Computed values

| compound | symmetry | system | method | remark | result |
|---|---|---|---|---|---|
| orthorhombic Ga4AlSb5(100) | Imm2 | t_film = 8.7 Å | r2SCAN | - | ⟨dNN⟩ 2.646 Å; z_max − z_min of the slab's atomic positions 7.143 Å; minimum distance between any two atoms 2.630 Å |
| orthorhombic Ba2Ge(010) | Pnma | t_film = 8.2 Å | PBE | - | ⟨dNN⟩ 3.241 Å; z_max − z_min of the slab's atomic positions 7.349 Å; minimum distance between any two atoms 3.165 Å |
| rock salt InTe(110) | - | t_film = 13.1 Å | PBEsol | - | ⟨dNN⟩ 3.005 Å; z_max − z_min of the slab's atomic positions 11.01 Å; minimum distance between any two atoms 2.971 Å |
| sodalite-type MgO(001) | - | t_film = 3.8 Å | PBE | - | ⟨dNN⟩ 1.936 Å; z_max − z_min of the slab's atomic positions 2.890 Å; minimum distance between any two atoms 1.917 Å |
| trigonal ZrTiBr2 | P3m1 | two-dimensional crystal, 2L | PBE+D3(BJ) | - | ⟨dNN⟩ 2.686 Å; height difference Δz between the highest and lowest atoms 15.39 Å; mean interlayer distance 9.322 Å |
| zinc blende GaAs(110) | - | t_film = 16.3 Å | PBE | - | ⟨dNN⟩ 2.477 Å; z_max − z_min of the slab's atomic positions 14.72 Å; minimum distance between any two atoms 2.457 Å |
| BiSb5Se3Te6 | Cm | sheet, 1 layer | r²SCAN+rVV10 | - | ⟨dNN⟩ 2.978 Å; height difference Δz between the highest and lowest atoms 7.129 Å; a 4.199 Å; length of lattice vector b 11.13 Å |
| rhombohedral Ga(0001) | R-3m | t_film = 12.3 Å | r2SCAN | - | ⟨dNN⟩ 2.617 Å; z_max − z_min of the slab's atomic positions 10.44 Å; minimum distance between any two atoms 2.446 Å |
| orthorhombic CuSe2(010) | - | t_film = 12.2 Å | PBEsol | - | ⟨dNN⟩ 2.412 Å; z_max − z_min of the slab's atomic positions 10.78 Å; minimum distance between any two atoms 2.371 Å |
| WMoTe4 | Cm | sheet, 1 layer | r²SCAN+D3(BJ) | - | ⟨dNN⟩ 2.722 Å; height difference Δz between the highest and lowest atoms 3.599 Å; a 3.541 Å; length of lattice vector b 6.134 Å |
| matlockite-type BaFI | P4/nmm | (100) surface, 9.2 Å film | PBEsol | - | ⟨dNN⟩ 2.875 Å; z_max − z_min of the slab's atomic positions 7.294 Å; minimum distance between any two atoms 2.543 Å |
| monoclinic InSe | - | two-dimensional crystal, 3L | PBE+D3(BJ) | - | ⟨dNN⟩ 2.683 Å; height difference Δz between the highest and lowest atoms 12.32 Å; mean interlayer distance 4.523 Å |
| MnAu4 | I4/m | (110) surface, 13.7 Å film | PBEsol | - | ⟨dNN⟩ 2.764 Å; z_max − z_min of the slab's atomic positions 12.43 Å; minimum distance between any two atoms 2.691 Å |
| monoclinic AgCuAl2(010) | Cm | t_film = 7.4 Å | PBE | - | ⟨dNN⟩ 2.574 Å; z_max − z_min of the slab's atomic positions 6.198 Å; minimum distance between any two atoms 2.474 Å |
| VFe | Pm-3m | (110) surface, 8.0 Å film | PBEsol | - | ⟨dNN⟩ 2.382 Å; z_max − z_min of the slab's atomic positions 6.140 Å; minimum distance between any two atoms 2.290 Å |
| tetragonal Ni2TlS2(101) | I4/mmm | t_film = 10.7 Å | PBEsol | - | ⟨dNN⟩ 2.320 Å; z_max − z_min of the slab's atomic positions 9.821 Å; minimum distance between any two atoms 2.083 Å |
| rhombohedral PbSnSSe(11-20) | R3m | t_film = 10.5 Å | PBEsol | - | ⟨dNN⟩ 2.679 Å; z_max − z_min of the slab's atomic positions 8.273 Å; minimum distance between any two atoms 2.493 Å |
| MoReS4 | Pm | sheet, 1 layer | PBE+D3(BJ) | - | ⟨dNN⟩ 2.391 Å; height difference Δz between the highest and lowest atoms 3.306 Å; a 3.100 Å; length of lattice vector b 5.490 Å |
| orthorhombic TiVSi4(010) | Amm2 | t_film = 3.4 Å | LDA | - | ⟨dNN⟩ 2.418 Å; z_max − z_min of the slab's atomic positions 2.772 Å; minimum distance between any two atoms 2.350 Å |
| tetragonal AgFeAs(001) | P4/nmm | t_film = 6.1 Å | PBE | doubtful | ⟨dNN⟩ 2.526 Å; z_max − z_min of the slab's atomic positions 3.895 Å; minimum distance between any two atoms 2.409 Å |
| orthorhombic TiMoSi2(100) | Pmn2_1 | t_film = 4.0 Å | PBE | - | ⟨dNN⟩ 2.513 Å; z_max − z_min of the slab's atomic positions 2.302 Å; minimum distance between any two atoms 2.506 Å |
| tetragonal TiAu2(001) | I4/mmm | t_film = 12.7 Å | PBEsol | - | ⟨dNN⟩ 2.776 Å; z_max − z_min of the slab's atomic positions 11.24 Å; minimum distance between any two atoms 2.762 Å |
| tetragonal NbN(110) | I4_1md | t_film = 4.1 Å | PBE | - | ⟨dNN⟩ 2.089 Å; z_max − z_min of the slab's atomic positions 2.879 Å; minimum distance between any two atoms 2.056 Å |
| orthorhombic TaTiRu2(100) | Pmma | t_film = 8.8 Å | PBEsol | - | ⟨dNN⟩ 2.591 Å; z_max − z_min of the slab's atomic positions 6.679 Å; minimum distance between any two atoms 2.510 Å |
| Ga2AlP2As | P3m1 | (11-20) surface, 3.9 Å film | PBEsol | - | ⟨dNN⟩ 2.312 Å; z_max − z_min of the slab's atomic positions 2.598 Å; minimum distance between any two atoms 2.285 Å |
| orthorhombic Li3PS2Se2(110) | Fmm2 | t_film = 14.4 Å | PBE | - | ⟨dNN⟩ 2.254 Å; z_max − z_min of the slab's atomic positions 13.95 Å; minimum distance between any two atoms 2.000 Å |
| monoclinic Ga3AlAs4(010) | Cm | t_film = 10.2 Å | PBE | - | ⟨dNN⟩ 2.469 Å; z_max − z_min of the slab's atomic positions 8.548 Å; minimum distance between any two atoms 2.430 Å |
| rhombohedral CuAgBr2(11-20) | R3m | t_film = 6.1 Å | PBEsol | - | ⟨dNN⟩ 2.430 Å; z_max − z_min of the slab's atomic positions 4.872 Å; minimum distance between any two atoms 2.275 Å |
| tetragonal SnGeO4(100) | I-4m2 | t_film = 3.9 Å | r2SCAN | - | ⟨dNN⟩ 1.860 Å; z_max − z_min of the slab's atomic positions 2.514 Å; minimum distance between any two atoms 1.774 Å |
| tetragonal SnSi2(110) | I4_1/amd | t_film = 3.5 Å | LDA | - | ⟨dNN⟩ 2.419 Å; z_max − z_min of the slab's atomic positions 1.967 Å; minimum distance between any two atoms 2.330 Å |
| orthorhombic MoGe2(001) | - | t_film = 8.5 Å | PBEsol | - | ⟨dNN⟩ 2.567 Å; z_max − z_min of the slab's atomic positions 6.926 Å; minimum distance between any two atoms 2.513 Å |
| CdZn2SeTe2 | P3m1 | (11-20) surface, 4.3 Å film | PBEsol | - | ⟨dNN⟩ 2.501 Å; z_max − z_min of the slab's atomic positions 3.010 Å; minimum distance between any two atoms 2.373 Å |